wurtzite GaN in P63mc, Ge on Ga's site next to a vacancy of Ga, net spin 2 μB at charge 0 and 1 μB at charge -1 / HSE06 (remark: such values missed their lab check) / PL band width W(0 K) for electron capture by the 0 state 0.37 eV / photoluminescence linewidth at 0 K for recombination of a valence-band hole with the defect in charge state -1 0.32 eV
hexagonal lanthanum sesquioxide, point defect N_O, net spin 1 μB at charge +2 and 0 μB at charge +1 / DD-r2SCAN (remark: one charge is never the lowest (negative U); the host also self-traps holes; such values missed their lab check) / photoluminescence linewidth at 0 K for recombination of a valence-band hole with the defect in charge state +1 0.49 eV
C in Fd-3m, vanadium (V, which isn't a vacancy) on C's site, net spin 1 μB at charge 0 and 2 μB at charge -1 / HSE06 (remark: such values missed their lab check) / PL band width W(0 K) for electron capture by the 0 state 0.16 eV / photoluminescence linewidth at 0 K for recombination of a valence-band hole with the defect in charge state -1 0.15 eV
cubic yttrium sesquioxide, point defect Hf_Y, on the Y site with 6 O neighbours at a mean 2.28 Å, net spin 1 μB at charge 0 and 0 μB at charge -1, in a metastable form at charge -1 / HISS (remark: a lower electronic state was found; the host also self-traps holes; such values missed their lab check) / photoluminescence linewidth at 0 K for recombination of a valence-band hole with the defect in charge state -1 0.51 eV
alpha-quartz silicon(IV) oxide in P3₂21, Sn_Si-F_O associate, net spin 1 μB at charge 0 and 0 μB at charge -1, in a metastable form at charge -1 / r2SCAN (remark: it has rearranged away from the named sites; such values missed their lab check) / PL band width W(0 K) for electron capture by the 0 state 0.54 eV / photoluminescence linewidth at 0 K for recombination of a valence-band hole with the defect in charge state -1 0.54 eV
hafnium zirconate (HfZrO₄) in Pc, point defect Cr_Hf, net spin 3 μB at charge -1 and 4 μB at charge -2 / r2SCAN (remark: the host also self-traps holes; such values missed their lab check) / photoluminescence linewidth at 0 K for recombination of a valence-band hole with the defect in charge state -2 0.55 eV
sapphire (aluminum(III) oxide), point defect Re_Al, net spin 1 μB at charge -3 and 0 μB at charge -4 / HISS (remark: one charge is never the lowest (negative U); an unsure charge correction; such values missed their lab check) / photoluminescence linewidth at 0 K for recombination of a valence-band hole with the defect in charge state -4 0.53 eV
diamond cubic elemental silicon, S_Si-Ga_Si associate, net spin 0 μB at charge +1 and 1 μB at charge 0 / r2SCAN (remark: such values missed their lab check) / PL band width W(0 K) for electron capture by the +1 state 0.06 eV / photoluminescence linewidth at 0 K for recombination of a valence-band hole with the defect in charge state 0 0.07 eV